Q: What does DFT-r2SCAN give for tetragonal CoIr (I41/amd, No. 141)?
A: The bulk modulus B is 268 GPa.